Calculated properties

Within ωB97M-V//ωB97X-D3(BJ), H-atom loss on electron ionization of gaseous W(O)H (products: WO⁺ + H + 2 e⁻) (remark: not checked against measurements) is found to have an Eth (thermochemical, 0 K) of 10.74 eV.
Within CCSD(T)//ωB97X-D3(BJ), O2CH⁻ formation from Sr(O2CH)2 by gas-phase DEA with loss of neutral Sr(O2CH) (remark: not checked against measurements) is found to have an Eth (thermochemical, 0 K) of 2.17 eV.
Within PBE0-D3(BJ)//ωB97X-D3(BJ), the gas-phase dissociative electron attachment e⁻ + MgCl(NMe2) → Mg(NMe2) + Cl⁻ (remark: not checked against measurements) is found to have an Eth (thermochemical, 0 K) of 1.16 eV.
the gas-phase dissociative ionization e⁻ + SiH2(NEt2)2 → SiH2(NEt2)⁺ + NEt2 + 2 e⁻ was studied in B2GP-PLYP-D3(BJ)//ωB97X-D3(BJ) (remark: not checked against measurements), where its Eth (thermochemical, 0 K) equals 9.98 eV.